Calculated properties

When the (110) surface plane of GaIr2W (#123) (10.0 Å slab) is calculated with MS-PBEl (remark: doubtful: it includes the strain energy of another functional's geometry), the E_surf is 2.75 J/m^2.

When the (110) surface plane of CoMnVSi (#216) (7.9 Å slab) is calculated with PBEsol, the average nearest-neighbor distance ⟨d_NN⟩ is 2.338 Å, the film thickness t from the outermost nuclear positions is 6.045 Å and the shortest interatomic contact is 2.254 Å.

When the (100) surface plane of NiCuLaGe2 (#119) (4.2 Å slab) is calculated with PBEsol, the E_surf is 1.42 J/m^2.

When a neutral vacant N site (VN) (site 3 of 3) in In4N3P (#156) (32-atom supercell, referenced to the pure elements) is calculated with HSE06 (remark: doubtful: it includes the strain energy of another functional's geometry), the defect formation enthalpy ΔH_f is 1.68 eV.

We ran r2SCAN+D3(BJ)-ATM on the (100) surface plane of Zr2N2O (#139) (10.0 Å slab) and found that its E_vac − E_VBM is 4.80 eV.

When a thin film exposing the (10-10) face of MnTiBa2Se6 (approximately 12 Å thick) is calculated with HSE06 (remark: not the ground state), the max. atomic spin moment m_s is 3.504 μB.

When ZnNdAsO (#129) is calculated with PET-OMat-S (machine-learned potential), the atomic volume is 18.7 Å^3/atom.

When YMg5 (#155) is calculated with PBEsol, the near-Fermi-level density of states (DOS, window half-width ≈ 0.2 eV) is 0.669 states/eV per atom.

When ordered K0.75Na0.25CuS (#12) is calculated with r2SCAN, the hole effective mass (harmonic mean over directions) is 0.315 m₀ and the energy of mixing ΔE_mix (reference states: KCuS and NaCuS, both in space group P63/mmc) is 12.21 meV per atom.

When AuCu2InSn4 (P-3m1) is calculated with PET-OMAD-S (machine-learned potential), the formation energy from the elements is -0.06 eV atom⁻¹.

We ran HSE06 on InCu6O8 (#225) and found that its bulk elastic modulus is 147 GPa.

When the (11-20) surface of Pb4SnSeTe4 (R-3m) (9.0 Å film) is calculated with r2SCAN, the average nearest-neighbor distance ⟨d_NN⟩ is 2.973 Å, the film thickness t from the outermost nuclear positions is 7.082 Å and the shortest interatomic contact is 2.868 Å.

When the (110) surface plane of Sc4PS4 (#87) (17.3 Å slab) is calculated with vdW-DF2, the near-Fermi-level density of states (DOS, window half-width ≈ 0.2 eV) is 0.350 states/eV per atom.

We ran PBEsol on AlRuCa2O6 (#225) (remark: not the ground state; doubtful) and found that its VRH Poisson's ratio is 0.266, its speed of sound (longitudinal, polycrystalline) is 8.192 km s⁻¹, its polycrystalline transverse sound velocity is 4.628 km s⁻¹ and its Debye temperature derived from elastic moduli is 694.7 K.

When Ni3PtFeMn (#99) is calculated with PBEsol, the stiffness matrix element C13 is 177.2 GPa, the stiffness matrix element C33 is 254.4 GPa, the stiffness matrix element C44 is 118.0 GPa, the max. atomic spin moment m_s is 3.253 μB, the VRH Poisson's ratio is 0.322 and the speed of sound (longitudinal, polycrystalline) is 5.079 km s⁻¹.

We ran PBEsol on Ni5PdTe3Se5 (#8) and found that its calculated energy band gap is 0.00 eV.